Computed values

breakdown of Mo(PF₂)₂(PF₃)₂ already adsorbed on molybdenum (110) into Mo(PF₂)₂(PF₃)* and PF₃* by rev-vdW-DF2 (remark: this method puts whole depositions too far uphill; a ligand is bound by another atom than usual) -> reaction energy (each species adsorbed separately) -0.49 eV
Ru(C₂H₄)Cl(CO)₃* → RuCl(CO)₃* + C₂H₄* on Al-terminated RuAl(100) by rev-vdW-DF2 (remark: this method puts whole depositions too far uphill) -> reaction energy (each species adsorbed separately) -0.72 eV
the gas-phase reaction GeCl3(NMe2) → GeHCl3 + MeN=CH2 by PBE0-D3(BJ) -> magnitude of the transition state's imaginary frequency 986 cm-1, C-H distance in the transition state (breaking bond) 1.776 Å, Ge-N distance in the transition state (breaking bond) 1.933 Å, Ge-H distance in the transition state (forming bond) 1.737 Å
rutile TiO2 (P42/mnm), vacancy of O, charge +2 by r2SCAN (remark: such values missed their lab check) -> initial-state O 1s binding-energy shift from the perfect crystal (one atom 2.4 Å from the defect's centre) 0.00 eV, initial-state O 1s binding-energy shift from the perfect crystal (mean over 8 atoms 2.7 Å from the defect's centre) 0.03 eV, initial-state O 1s binding-energy shift from the perfect crystal (mean over 2 atoms 2.9 Å from the defect's centre) 0.06 eV, initial-state O 1s binding-energy shift from the perfect crystal (mean over 2 atoms 3.3 Å from the defect's centre) -0.12 eV, initial-state O 1s binding-energy shift from the perfect crystal (mean over 3 atoms 4.0 Å from the defect's centre) 0.45 eV
Cu2O(100) with 5.6 bridging OH per nm² (a model of copper's native oxide), reaction Ru(tmm)(CO)3 → Ru(tmm)(CO)2* + CO (Ru(tmm)(CO)3 = tricarbonyl(trimethylenemethane)ruthenium) at a full inhibitor layer of butanethiol (bound by BuSH + OH* → C4H9S* + H2O; 5.6 per nm²), less one molecule per cell,, 1.43 nm² cell by optB88-vdW//r2SCAN+rVV10 (remark: not checked against measurements; from a constrained structure, not a true saddle) -> transition-state energy (relative to the separated reactants) 3.31 eV, activation barrier (from the adsorbed state) 4.06 eV, shift of the transition-state energy by the inhibitor (inhibited less uninhibited surface, each at its best site) 2.65 eV
Si₀.₅Ge₀.₅(001)-2×1 with H surface coverage, in-plane lattice constant fixed to that of Si (ε = −2.0%), reaction H* + H* → H2(g) (recombinative desorption) at neighbouring atoms of two dimers in one row (Ge-H and Ge-H), 2.36 nm² cell by HSE06-D3(BJ)//r2SCAN+rVV10 (remark: r2SCAN+rVV10 missed its lab check on barriers; no saddle was found; one random arrangement of the alloy) -> activation barrier 1.81 eV
underdense amorphous InGaZnO₄ of density 5.24 g/cm³, Ga atom (bonded to 4 O; 2.65 Å from the defect) at an O vacancy (charge +2; the missing O was bonded to 2 Ga and 1 Zn; nearest metals Zn at 1.7 Å, Ga at 2.6 Å, Ga at 2.8 Å, Ga at 3.6 Å and Ga at 3.7 Å) by HSE06 on r2SCAN geometries (remark: such values missed their lab check; a learned potential made the glass; includes a lasting rearrangement of the glass) -> quadrupole coupling C_Q of ⁷¹Ga 25.5 MHz
OH/H-terminated Ge(100)-(2×1) (one of each per dimer, all OH on the same side of the dimer row), band of the N-C stretch of CH3 bonded to N (mixed with the C-C stretch of CH3 bonded to C; skeletal bend at Hf bonded to three N and O; the lower in wavenumber of 2 such; one mode per cell) at the reacting site after the step O-H* + Hf(NEtMe)4 → O-Hf(NEtMe)3* + HNEtMe, 1.3 nm² cell by r2SCAN+rVV10 (remark: the product may have lower forms) -> mean length of the stretching bonds 1.453 Å, Cartesian force constant between the bond's two atoms (along the bond) 19.2 eV/Å², share of the named motion in the band 34 %
β-Ga2O3 (C2/m) with Ge on 8.33% of the Ga sites (3.2×10²¹ cm⁻³), periodic array of neutral dopants, site beside 4 O, at the undoped r2SCAN lattice, site symmetry m, no spin-orbit coupling by r2SCAN (remark: not checked against measurements; another form is close in energy, and other methods may prefer it) -> shift of the valence band edge on doping (aligned at the host's cores) -0.097 eV, spectral weight kept by the valence band edge 95 %, share of the valence band edge on Ge 0.2 %, shift of the conduction band edge on doping (aligned at the host's cores) -0.388 eV, spectral weight kept by the conduction band edge 94 %, share of the conduction band edge on Ge 11 %
the gas-phase dissociative electron attachment e⁻ + GaMe(tBu) → Ga(tBu) + CH3⁻ by r2SCAN-D4//ωB97X-D3(BJ) (remark: not checked against measurements) -> thermochemical threshold energy at 0 K 1.63 eV
compacted amorphous SiO₂, one HF molecule, at one cell's bottleneck, in a ring of 10 Si and 10 O atoms, centred 1.9 Å from the nearest atom of the undisturbed glass, closest contact H to O 1.55 Å by rev-vdW-DF2 on r2SCAN+rVV10 geometries (remark: not checked against measurements; the glass is a bond-switching model; a lower path may be missing) -> barrier to permeation (highest point of the easiest path through the glass, relative to the free gas) 0.74 eV, barrier to diffusion (highest point of the easiest path through the glass, relative to the lowest site) 1.05 eV
Hf₀.₅Zr₀.₅O₂:Sc,Ta (6.25 and 6.25 cat%, respectively) in the monoclinic P21/c phase, stress-free, one quasi-random Hf14Zr14Sc2Ta2O64 cell by HSE06 on r2SCAN+rVV10 geometries (remark: not checked against measurements) -> calculated band gap (counting any defect levels) 5.14 eV